According to revPBE, rhombohedral Br1 N1 Na1 Ti1 (space group #160) has a mean atomic volume of 17.0 Å^3/atom.